## rutile GeO$_2$ (P42/mnm) doped with Mo on 6.25% of the Ge sites (2.2×10²¹ cm⁻³), periodic array of neutral dopants, at the undoped r2SCAN lattice, no spin-orbit coupling
HSE06 on r²SCAN geometries results
remark: not checked against measurements
calculated band gap of the undoped host: 3.719 eV